Task: estimate the HSE06 result for VPt (Pm-3m) (on the lattice of VRu) (remark: without LO-TO splitting).
Answer: highest phonon wavenumber at q = 0 (without LO–TO splitting) 249 cm⁻¹

Q: What does PBEsol+D3(BJ) give for Ag2GaBSSe3 (P1) (ε_biax = +2% in the (001) plane)?
A: The calculated E_gap is 1.21 eV.